Formula	Symmetry	System	Theory	Remark	Result
amorphous In-Ga-Zn oxide (In:Ga:Zn = 2:1:1)	-	O atom (neighbours Ga at 1.82 Å (which has 4 O), In at 2.12 Å (6 O), Zn at 2.14 Å (5 O); 3.02 Å from the defect) at an O vacancy holding one H (charge +1; as H on metal; the missing O was bonded to 2 In and 1 Ga; nearest metals In at 2.1 Å, In at 2.1 Å, Ga at 2.8 Å, Zn at 3.7 Å and Ga at 3.9 Å)	r²SCAN	such values missed their lab check; a learned potential made the glass; includes a lasting rearrangement of the glass	oxygen-17 quadrupolar coupling C_Q -4.51 MHz; EFG asymmetry parameter η 0.54
Ru(0001) slab with H adatoms in threefold fcc sites at full monolayer coverage	-	F atom (in C2H2F3O2; bonded to C; one of 3 alike) of reacted CF3COOH (turned into C2H2F3O2 (with H from the slab, on Ru)), coverage 0.99 per nm²	r2SCAN on r2SCAN+rVV10 geometries	other products may be lower	atoms-in-molecules (AIM) charge on F in the ground state -0.66 e; QTAIM charge of F in the presence of the core hole, including the hole's charge 0.06 e; number of electrons gained by the adsorbate on core-hole formation from Bader analysis, which overestimates the charge transfer 0.28; initial-state F 1s CLS range over like atoms (max − min) 0.06 eV
methylated amorphous SiO2 (a model of SiOCH), with 2.8 Si-CH3 and 1.4 OH per nm²	-	reaction OH* + MeSH → SMe* + H2O (MeSH = methanethiol), 1.45 nm² cell	r2SCAN+rVV10	one patch of a glass that a learned potential made; the slab may have a lower form	Si-S distance of the bond formed in the reaction, in the product geometry 2.10 Å
vacuum-separated ZrO2 (011) slab containing 8 cation planes and constructed from the non-centrosymmetric orthorhombic structure (space group Pca2_1)	-	polar axis c, with 1 × (NH2⁻ added on the positive face and H⁺ added on the negative face) per 38 Å² cell	r2SCAN on r2SCAN+rVV10 geometries	not checked against measurements; rough, as the bare film leaves this phase	ΔE per surface charge pair added by NH3 uptake, vs. the bare slab (negative if favorable) -0.115 eV
elementary step MoH2* → MoH* + H* on β-Mo2N(001) (Mo/N termination)	-	-	rev-vdW-DF2	-	Mo-H bond length in the transition state (breaking bond) 2.93 Å; modulus of the imaginary harmonic frequency of the transition structure on a rigid slab 509 1/cm; transition-state net Bader charge of the adsorbate -0.57 e; zero-point vibrational energy correction to the forward reaction barrier -0.09 eV
HF-induced splitting of the Si–N bond in a water-solvated silicon nitride cluster (Si(NH2)2F-NHSiH3)	-	3 further explicit waters, etchant at 1 mol/L, associative path	r2SCAN-D4/SMD//B3LYP-D4	this method missed its lab check	ΔG(INT3, adduct) vs. separated reactants at 25 °C -87.7 kJ mol⁻¹; G(INT4, adduct) − G(separated reactants) at 25 °C -49.2 kJ mol⁻¹; Gibbs energy of the hydrogen-transfer transition state TS5 referenced to infinitely separated reactants at 25 °C -46.3 kJ mol⁻¹; relative Gibbs energy of intermediate 5 (adduct, 25 °C, separated reactants = 0) -52.7 kJ mol⁻¹; Gibbs free energy of TS6 (Si-N bond cleavage) relative to the separated reactants at 25 °C -36.5 kJ mol⁻¹; free energy of the product complex with respect to the isolated reactants at 25 °C -115.2 kJ mol⁻¹
Cu_1/α-Al2O3(0001) (adatom on the bare support)	-	-	HSE06//r2SCAN+rVV10	the same calculation in r2SCAN+rVV10 missed its lab check on barriers	hopping barrier along the easiest diffusion direction 0.192 eV
pair of neutral Ne and Y atoms in vacuum	-	lowest electronic state found, head-on collision, by centre-of-mass energy	scalar-relativistic ωB97M-V	not checked against measurements	distance of closest approach at 1 eV 2.072 Å; distance of closest approach at 3 eV 1.773 Å; distance of closest approach at 10 eV 1.482 Å; distance of closest approach at 30 eV 1.210 Å; distance of closest approach at 100 eV 0.908 Å; distance of closest approach at 300 eV 0.683 Å
the reaction CHC* → C2* + H* on Co(0001)	-	-	optB88-vdW//rev-vdW-DF2	not checked against measurements	ΔE_r (each adsorbed species calculated separately) 0.49 eV
Ge-Sn oxidation reaction of GeF3-SnH3 (a molecular model of GeSn) with aqueous peroxyacetic acid	-	3 further explicit waters, etchant at 1 mol/L, multistep oxidation	LC-ωPBE-D3(BJ)/SMD//B3LYP-D4	this method missed its lab check	reactant-complex free energy at 25 °C, referenced to the free reactants 30.0 kJ mol⁻¹; ΔG for forming the first intermediate from the separated reactants at 25 °C, prior to bond cleavage 30.4 kJ mol⁻¹; Gibbs energy of the second transition state relative to the separated reactants (Sn-O forms, Ge-Sn breaks and H transfer, 25 °C) 77.6 kJ/mol; ΔG(separated reactants → intermediate 2) at 25 °C (bond cleavage with no replacement) 41.9 kJ mol⁻¹; G(TS3, H transfer) − G(isolated reactants) at 25 °C 70.2 kJ mol⁻¹; Gibbs energy of the third intermediate relative to the separated reactants (with the bond broken and nothing in its place, 25 °C) 35.0 kJ/mol
gas-phase dissociative electron attachment e⁻ + Mo(NtBu)2(NH2)2 → Mo(NtBu)2(NH2) + NH2⁻	-	-	r2SCAN-D4//ωB97X-D3(BJ)	not checked against measurements	thermochemical threshold at 0 K 3.01 eV
pair of neutral Ar and Y atoms in vacuum	-	lowest electronic state found, relative to the separate atoms	scalar-relativistic Hartree-Fock	not checked against measurements	pair interaction energy at an interatomic distance of 3.25 Å 0.291 eV; pair interaction energy at an interatomic distance of 3.5 Å 0.199 eV
low-density amorphous structure of InGaZnO4 at 5.53 grams per cubic centimetre	-	Zn atom (bonded to 5 O; 3.82 Å from the defect) at an O vacancy (charge +2; the missing O was bonded to 1 Ga and 3 Zn; nearest metals Ga at 2.3 Å, Zn at 2.6 Å, Zn at 3.1 Å, Zn at 3.5 Å and Ga at 3.6 Å)	r²SCAN	not checked against measurements; a learned potential made the glass; without the cell's charged background, about 0.2 eV higher per unit of positive charge; with the core hole its sign may differ	initial-state Zn 1s core-level binding energy shift relative to the Zn average in the defect-free film -0.33 eV; initial-state zinc 1s core-electron binding energy minus that of the same atom without the defect -0.04 eV
amorphous 1:2:1 indium-gallium-zinc oxide	-	O atom (neighbours Zn at 1.97 Å (which has 4 O), Zn at 2.00 Å (4 O), In at 2.14 Å (4 O), In at 2.21 Å (6 O); 3.53 Å from the defect) at an O vacancy holding one H (charge 0; as H on metal; the missing O was bonded to 2 In, 1 Ga and 1 Zn; nearest metals In at 1.7 Å, Zn at 1.9 Å, Ga at 2.5 Å, In at 2.7 Å and Zn at 3.9 Å)	r²SCAN	not checked against measurements; a learned potential made the glass; this form is never the stable one in HSE06	A_iso(¹⁷O) -28.5 MHz; oxygen-17 principal hyperfine parameter A of smallest magnitude -23.1 MHz; intermediate-magnitude ¹⁷O A-tensor principal component -23.3 MHz; oxygen-17 principal hyperfine parameter A of largest magnitude -39.2 MHz
AlBr3⁻ formation through loss of neutral C2H4 in DEA to gaseous AlBr3(C2H4)	-	-	B2GP-PLYP-D3(BJ)//ωB97X-D3(BJ)	not checked against measurements	thermochemical threshold at 0 K -0.99 eV
wurtzite gallium nitride	P6_3mc	Os_{Ga}, net spin 1 μB at charge +2 and 0 μB at charge +1	HISS	such values missed their lab check	vertical transition energy for radiative electron capture, initial charge state +2 2.24 eV; E_abs for electron photoemission to the conduction band from q = +1 (vertical) 3.40 eV; classical (Franck-Condon) emission energy for radiative hole capture at charge +1 0.66 eV; vertical photoionisation energy for hole release from charge state +2 1.82 eV